{"compound": "zinc-blende GaSb", "space_group": "F-43m", "system": "+1% biaxial strain in the (001) plane", "method": "SevenNet-0 (machine-learned potential)", "volume [Å³ per atom]": 30.3}